Task: estimate the Boltzmann equation in the hybrid HSE06 result for rhombohedral PbGeB2O6 (R-3).
Answer: fractional contribution of the wave-like channel to κ_ph at T = 300 K (BTE, HSE06 force constants) 5.37 %, κ_L anisotropy (max/min) at 300 K from the HSE06 phonon BTE 1.72, phonon thermal conductivity κ_ph in the direction where it is lowest, from the Boltzmann equation with HSE06 at 300 K 3.42 W m⁻¹ K⁻¹, HSE06 mean relative line width of the phonon modes at 300 K from the Peierls-Boltzmann equation 2.01 % and Tr(κ_ph)/3 at 300 K at the HSE06 level 5.07 W m⁻¹ K⁻¹

Task: estimate the HSE06 hybrid DFT result for tetragonal SnZnTl2S4 (I-42m).
Answer: computed E_g^dir 1.27 eV and computed E_g^SOC 1.05 eV

Task: estimate the r2SCAN meta-GGA result for Fe5GaAl4 (P4/mmm).
Answer: modulus of elasticity in shear 80 GPa and Young modulus 203 GPa

Task: estimate the ensemble Monte Carlo (on r2SCAN's valleys corrected by HSE06) result for NaMgAs (P4/nmm).
Answer: relative decrease in electron velocity between the peak-velocity field and twice that field at 600 K 20 %, electron v_d,max (600 K) 0.826 10⁷ cm/s, applied field at 600 K needed to bring electrons to 90% of their highest drift velocity 39 kV/cm, Monte Carlo electron mobility along the field at 600 K 210 cm²/(V s), ensemble-averaged electron energy at a field of 100 kV/cm and a lattice temperature of 600 K 0.491 eV and transient electron drift velocity averaged over the initial 50 nm at 100 kV/cm and 600 K 1.49 10⁷ cm/s

Task: estimate the r2SCAN meta-GGA result for monoclinic BiTl3Te (P2_1/m).
Answer: modulus of elasticity in shear 8 GPa and Young modulus 20 GPa

Task: estimate the HSE06 hybrid DFT result for rhombohedral ordered SrZr0.2Ti0.8O3 (R-3m).
Answer: E_f -3.29 eV per atom

Task: estimate the r2SCAN meta-GGA result for Sc4RhIn (F-43m).
Answer: bulk elastic modulus 81 GPa

Task: estimate the r2SCAN meta-GGA result for orthorhombic ZnAu3 (Cmce).
Answer: bulk elastic modulus 145 GPa

Task: estimate the r2SCAN meta-GGA result for orthorhombic RhMo5V6 (Immm).
Answer: bulk elastic modulus 241 GPa

Q: What does r2SCAN, at 300 K with vibrations give for tetragonal AlPdCaSi2 (I-4m2)?
A: The phonon-corrected volume V at 300 K from the r2SCAN meta-GGA is 17.81 Å³ per atom.

Q: What does HSE06 hybrid DFT give for trigonal Bi2Ge2S5 (P-3m1)?
A: The computed E_g is 1.00 eV.

Task: estimate the r2SCAN meta-GGA result for orthorhombic SnLa2O (Cmcm) (temperature: 300).
Answer: 4-phonon to total scattering rate ratio for heat-carrying modes (phonon BTE, r2SCAN, 300 K) 10.0 % and phonon MFP at 50% of cumulative κ_L at 300 K from the Boltzmann transport equation with r2SCAN 23.1 nm

Task: estimate the AMSET without the carriers' screening of phonons (r2SCAN's bands fitted to HSE06's, with spin-orbit coupling) result for rhombohedral InZnSbTe (R3m).
Answer: POP share of the total hole scattering rate at 600 K (pure crystal) 89 %, AMSET p-type PF_best/PF_worst at 600 K and the optimal doping for the best axis 2.5, AMSET best-axis power factor S²σ at optimal hole doping at 600 K 16.4 μW/(cm K²), p-type conductivity at p = 10¹⁹ cm⁻³ and 600 K (AMSET) 140 S/cm and hole drift mobility μ computed using AMSET at a carrier density of 10¹⁹ cm⁻³ and 600 K 88 cm²/(V s)

Task: estimate the HSE06 hybrid DFT result for monoclinic ordered PbHf0.75Ti0.25O3 (Pm).
Answer: high-frequency relative permittivity 5.18, lowest Γ-point optical vibrational wavenumber 31 cm-1 and max. Gamma-point phonon frequency (incl. LO/TO splitting) 794 cm-1

Task: estimate the HSE06 hybrid DFT result for orthorhombic InZn2PN4 (Pmn2_1).
Answer: volume per atom 11.5 Å³ per atom

Task: estimate the r2SCAN meta-GGA result for trigonal Al6Co5 (P-3m1).
Answer: bulk elastic modulus 151 GPa

Q: What does r2SCAN with the coupling to phonons give for tetragonal Ru2CaSi2 (I4/mmm)?
A: The γ (r2SCAN) is 3.85 mJ/(mol K²).

Task: estimate the r2SCAN+U result for MnCr2O4 (Fd-3m).
Answer: E_f -2.34 eV per atom

Task: estimate the HSE06 hybrid DFT result for tetragonal Cu3PSe4 (I-42m) (temperature: 300).
Answer: lattice thermal conductivity along the most conductive direction at 300 K from the Boltzmann transport equation with HSE06 2.56 W m⁻¹ K⁻¹, average lattice thermal conductivity without isotope scattering at 300 K from the Boltzmann transport equation using HSE06 2.42 W m⁻¹ K⁻¹, 4-phonon scattering normalised by total scattering for heat-transporting modes at 300 K (phonon Boltzmann equation, HSE06 hybrid DFT) 16.0 %, phonon MFP at 50% of cumulative κ_L at 300 K from the HSE06 Boltzmann transport equation 76.8 nm, κ_ph(300 K) along a from HSE06 Boltzmann transport calculations 2.34 W m⁻¹ K⁻¹ and κ_L along b at 300 K (BTE, HSE06) 2.34 W m⁻¹ K⁻¹

Q: What does r2SCAN+U give for tetragonal ZrCrO4 (I4_1/amd)?
A: The net magnetization is 0.33 μB/atom.

Q: What does HSE06 with spin-orbit coupling where it matters, at 300 K give for ullmannite-type IrSbSe?
A: The conduction-band DOS effective mass from HSE06 is 4.01 mₑ.

Q: What does r2SCAN+rVV10 give for monoclinic Be2MgTe3(010) surface (Cc)?
A: The surface energy γ is 0.52 J m⁻².

Q: What does HSE06, on the structure from r2SCAN+rVV10, of the electrons alone, at long wavelengths give for monoclinic ZnCsCl3 (C2/m)?
A: The HSE06 birefringence is 0.050 and the HSE06 refractive index is 1.623.

Task: estimate the r2SCAN meta-GGA result for orthorhombic SnFe2S4 (Pnma).
Answer: ρ 4.27 g/cm^3, energy above the lowest-energy combination of other phases 105 meV/atom and energy of cohesion 3.92 eV per atom
Experimentally, SnFe2S4 (tetragonal) has a density of 4.32 g/cm³ (calculated from lattice parameters).

Task: estimate the r2SCAN meta-GGA result for triclinic CuGd3O6 (P-1) (temperature: 300) (remark: without scattering by spins).
Answer: maximum directional lattice thermal conductivity at 300 K from the Boltzmann transport equation with r2SCAN 3.65 W m⁻¹ K⁻¹, directionally averaged lattice thermal conductivity κ_l at 300 K for a monoisotopic composition (Peierls–Boltzmann equation, r2SCAN) 3.31 W m⁻¹ K⁻¹, lattice contribution to the thermal conductivity along a at 300 K (Boltzmann transport, r2SCAN functional) 3.61 W m⁻¹ K⁻¹, lattice thermal cond. κ_latt ∥ b (T = 300 K, r2SCAN, Boltzmann eq.) 3.50 W m⁻¹ K⁻¹ and phonon thermal conductivity along the c axis at 300 K from r2SCAN Boltzmann transport calculations 2.82 W m⁻¹ K⁻¹

Q: What does r2SCAN+rVV10 give for TmCoC (P42/mmc)?
A: The volume per atom is 14.4 Å³ per atom.

Q: What does r2SCAN meta-GGA give for orthorhombic PdBaS2 (Cmcm)?
A: The λ (r2SCAN, electron doping of 0.1 e/atom) is 0.30, the logarithmic moment ω_log of the r2SCAN Eliashberg spectral function at a doping level of 0.1 e⁻/atom is 15.4 meV, the T_c (anisotropic, r2SCAN, 0.1 e⁻/atom doping) is 0.0 K and the T_c at 0.1 e/atom electron doping (r2SCAN) is 0.0 K.

Task: estimate the isotropic Eliashberg theory in r2SCAN result for hexagonal Pd3La7 (P6_3mc).
Answer: T_c (iso. Eliashberg, r2SCAN, incl. any SOC correction) 3.0 K

Task: estimate the r2SCAN meta-GGA result for rhombohedral ordered CdTe0.8S0.2 (R3m).
Answer: bulk elastic modulus 43 GPa

Q: What does r2SCAN meta-GGA give for BaSrCeZrO6 (P21) (temperature: 300)?
A: The lattice thermal conductivity along the most conductive direction at 300 K (r2SCAN) is 2.02 W m⁻¹ K⁻¹, the directionally averaged lattice thermal conductivity κ_l at 300 K for a monoisotopic composition (Peierls–Boltzmann equation, r2SCAN) is 2.00 W m⁻¹ K⁻¹, the 4-phonon to total scattering rate ratio for heat-carrying modes (phonon BTE, r2SCAN, 300 K) is 12.6 %, the phonon MFP at 50% of cumulative κ_L at 300 K from the Boltzmann transport equation with r2SCAN is 27.9 nm, the lattice contribution to the thermal conductivity along a at 300 K (Boltzmann transport, r2SCAN functional) is 1.99 W m⁻¹ K⁻¹ and the lattice thermal cond. κ_latt ∥ b (T = 300 K, r2SCAN, Boltzmann eq.) is 2.01 W m⁻¹ K⁻¹.

Task: estimate the r2SCAN meta-GGA result for orthorhombic W2TiGe6(001) surface (C222).
Answer: surface energy γ 1.45 J m⁻²

Q: What does Boltzmann equation in PBEsol give for double perovskite WMnBa2O6 (temperature: 300) (remark: without scattering by spins)?
A: The average lattice thermal conductivity at 300 K from the Boltzmann transport equation (PBEsol) is 2.56 W m⁻¹ K⁻¹, the smallest eigenvalue of κ_lat (PBEsol, phonon BTE, T = 300 K) is 2.56 W m⁻¹ K⁻¹ and the ratio of highest to lowest directional lattice thermal conductivity at 300 K from the Boltzmann transport equation with PBEsol is 1.00.